First-principles data

Crystal	Symmetry	System	Functional	Remark	Result
La2Ir5B4	Fmmm	Ag_Ir center (site 2 of 3), 1 in 15	OFR2	doubtful: it includes the strain energy of another functional's geometry	ΔE_sub 2.64 eV
B2CV6	R-3	-	PET-MAD-S 1.6 (machine-learned potential)	-	cell volume per atom 11.2 Å³/atom
MgCd2O3	Cmc21	-	r²SCAN+D3(BJ)	-	cell volume per atom 14.4 Å³/atom
NiPt(001) surface	I41/amd	7.6 Å film	GGA-PBEsol	-	surface energy σ 2.41 J/m2